DFT results

formula, symmetry, system, functional, result
CaO6V2, C2/m, "biaxially strained by -4.5% in the (001) plane, cell otherwise fixed", PET-MAD-S 1.6 (machine-learned potential), "energy relative to the unstrained cell 20.68 meV/atom; mean in-plane stress, positive in tension -5.494 GPa"
Bi2O6SnSr, R3, at 4 GPa, HSE06, theoretical smallest direct gap 4.114 eV
AuPSr, P-6m2, -, HSE06, theoretical band gap 0.00 eV
Cs2MoO2S2, C2/c, "biaxial ε∥ = -1.2%, (001) plane", mTASK, theoretical band gap 3.15 eV